Computed values

When Al(CH3)2F on the Al-terminated (100) surface of NiAl is calculated with r2SCAN+rVV10//rev-vdW-DF2 (remark: the same calculation in rev-vdW-DF2 missed its lab check on binding energies; some starts fell apart, so it may be short-lived), the harmonic free energy of adsorption at 10 Pa and 200 °C is -0.71 eV, the harmonic free energy of adsorption at 10 Pa and 300 °C is -0.45 eV and the harmonic free energy of adsorption at 10 Pa and 400 °C is -0.20 eV. When Pd on Sb's site in rhombohedral Sb2Te3 in R-3m (with the pure elements as reservoirs) is calculated with r2SCAN+rVV10 with HSE06 band edges (remark: an unsure finite-size correction; not checked against measurements), the ΔH_f (E_F = E_VBM + E_g/2) is 0.13 eV and the favoured charge state with the Fermi energy at the middle of the band gap is -1 e. We ran r2SCAN on r2SCAN+rVV10 geometries on a free-standing (10-10) film of 10 cation layers cut from α (corundum, R-3c) Ga2O3 (indexed on a 5.0 × 5.0 × 13.4 Å cell, with 3 HF taken up on each face per 67 Å² cell) (remark: not checked against measurements; sensitive to the arrangement of H) and found that its size of the vacuum-level shift from one face to the other is 0.00 eV. We ran r²SCAN on an O atom (bonded to 3 Ga at 1.83 to 1.94 Å) in amorphous In-Ga-Zn-O (In:Ga:Zn = 2:3:1) (pristine, quenched model 4) (remark: such values missed their lab check; a learned potential made the glass) and found that its nuclear quadrupole coupling constant C_Q of ¹⁷O is 5.65 MHz and its EFG asymmetry parameter η is 0.41. When the Zn cluster of 5 atoms on β-Si3N4(10-10) carrying 4.5 NH2/nm² and 4.5 NH/nm² (adsorbed without reacting with the surface) is calculated with rev-vdW-DF2 (remark: the same calculation in r2SCAN+rVV10 missed its lab check; the flat form isn't level), the flat-lying to heaped or upright conversion energy is -0.65 eV. When an Ir atom (in C6H8Ir; bonded to 4 C, and to O of the surface) of the adsorbed product of the step O-H* + Ir(MeCp)(chd) → O-Ir(chd)* + MeCpH (chd = 1,3-cyclohexadiene) on (101) surface of α-cristobalite SiO2 with a single-silanol density of 4.9 nm⁻² (coverage 0.61 × 10¹⁴ cm⁻²) is calculated with HSE06 ΔSCF on r2SCAN+rVV10 geometries (remark: its lab check passed, but had no case like this; its calibration, in a metal, may not carry over; the product may have lower forms; less sure for a transition metal in a compound), the Ir 4f7/2 binding energy (referenced to the vacuum level of the adsorbate-free surface, calibrated to one measured line) is 66.91 eV. When [Zr(C6H6O7)(H2O)5]2+ = [Zr(C6H5O7)(H2O)5]+ + H+ (aqueous) (ligand, in any protonation state: citrate) is calculated with ωB97M-V/SMD//B3LYP-D4 with 12 explicit outer waters (remark: this method missed its lab check; the method's mean absolute error on like measurements is 1.6 log units), the acid dissociation constant (pKa) at 25 °C is -1.5 and the Δ_rG° at 25 °C is -8.8 kJ/mol. When the reaction O-H* + AlMe2(OiPr) → O-AlMe(OiPr)* + CH4 (first ligand exchange) on monoclinic ZrO2(-111) bearing 4.5 bridging OH per nm² (hydroxylated) (cell area 1.33 nm²) is calculated with transition-state theory on HSE06-D3(BJ)//r2SCAN+rVV10 (remark: r2SCAN+rVV10 missed its lab check on barriers), the base-10 log of the elementary-step rate constant, in s⁻¹, from the adsorbed initial state at 100 °C is 5.2, the base-10 log of the elementary-step rate constant, in s⁻¹, from the adsorbed initial state at 200 °C is 6.9, the base-10 log of the elementary-step rate constant, in s⁻¹, from the adsorbed initial state at 300 °C is 8.0 and the base-10 log of the elementary-step rate constant, in s⁻¹, from the adsorbed initial state at 400 °C is 8.8. When a shorted capacitor of wurtzite Zn0.67Mg0.33O (0001) between Al-ended NiAl(001) electrodes (8 cation planes thick, ordered alloy with zigzag chains of the rarer cation, CsCl-type NiAl strained to fit the film, single domain) is calculated with LDA on r2SCAN+rVV10 geometries (remark: the same calculation in HSE06 missed its lab check; an interface reacted; sensitive to the k-mesh; carriers spilled into the film in r2SCAN+rVV10, so barriers and fields reflect a pinned band edge, not the interface), the electron Schottky barrier height with polarization pointing away from the interface is -0.61 eV, the electron barrier height for polarization directed toward the interface is -0.31 eV, the E_F − E_V at the interface that the polarisation points away from is 2.26 eV and the φ_Bp at the interface where P points from the film into the electrode is 1.96 eV. When an ordered monolayer of the alkyne C20H38 (R-C≡CH → RCC* + ½ H2, R = octadecyl) on bare Pt(111) surface (areal density 3.75 nm⁻², 1-molecule supercell) is calculated with rev-vdW-DF2, the gauche defect count of the molecular tails is 0 per cell, the avg. no. of bonds to substrate is 4 per molecule and the average adsorbate–substrate bond length d(C–Pt) is 2.08 Å. When O in a subsurface interstitial site of stepped Ir(211) (O coverage of 1.4 atoms/nm², most favorable site 2.15 to 4.3 Å beneath the surface) is calculated with rev-vdW-DF2, the O z-coordinate relative to the top atoms of the clean slab (positive towards vacuum) is -2.98 Å, the minimum O–Ir interatomic distance is 1.95 Å and the Bader effective charge of O is -0.85 e. We ran harmonic transition-state theory on rev-vdW-DF2 on AlI2* → AlI* + I* on D0₂₃-ZrAl3(110), Al-terminated (remark: this method missed its lab check on barriers) and found that its log10(k_1/s⁻¹), forward step, T = 200 °C is 10.7, its log10(k_1/s⁻¹), forward step, T = 300 °C is 11.0, its log10(k_1/s⁻¹), forward step, T = 400 °C is 11.2 and its log10 of the reverse rate coefficient in s⁻¹ per surface site at 300 °C, for unit coverages of the reacting species is 11.6. We ran r2SCAN + T-matrix and Boltzmann transport on the point defect Cu_C in beta-carborundum (q = +2, 1 unpaired spin, defect density 1e20 cm⁻³, without phonon-carrier scattering) (remark: this method missed its lab check on dopants that give free carriers; the defect's scattering is probably a little low; leaves out scattering by the defect's spin or reorientation; may not be converged in the phonon mesh; rough, as its electronic state depends on the k-points) and found that its phononic thermal conductivity k_ph at 200 K is 173 W m⁻¹ K⁻¹, its phononic thermal conductivity k_ph at 400 K is 122 W m⁻¹ K⁻¹ and its phononic thermal conductivity k_ph at 600 K is 94.9 W m⁻¹ K⁻¹. We ran RPBE//r2SCAN+rVV10 on the etch step (*Ge)2(*GeF)GeF + F2(g) → (*Ge)(*GeF)GeF2 + *GeF (F2 breaking the Ge-Ge back bond) on Ge(100)-(2×1), with one F on each dimer atom (1.28 nm² cell) (remark: not checked against measurements) and found that its adsorption energy E_ads before reaction (negative = exothermic) is 0.18 eV and its energy change on forming the product from the separated reactants is -4.91 eV. When a surface Cu atom (bonded to 9 Cu, and to O of the adsorbate; 0.1 Å above the adsorbate-free surface's top heavy atom) beside intact adsorbed BuPO3H2 on clean Cu(111) surface (coverage 0.67 × 10¹⁴ cm⁻²) is calculated with r2SCAN on r2SCAN+rVV10 geometries, the Bader atomic charge q(Cu) in the electronic ground state is 0.21 e and the q_Bader(Cu) with the core hole (hole charge included) is 0.71 e. When a Zn atom (bonded to 4 O; 3.57 Å from the defect) at an O vacancy (charge 0; the missing O was bonded to 1 Ga and 2 Zn; nearest metals Zn at 1.3 Å, Ga at 1.6 Å, Zn at 1.7 Å, Zn at 3.4 Å and Ga at 3.5 Å) in amorphous Ga-Zn oxide (Ga:Zn = 1:2) is calculated with HSE06 on r2SCAN geometries (remark: such values missed their lab check; a learned potential made the glass), the ⁶⁷Zn quadrupolar coupling constant C_Q is 33.2 MHz.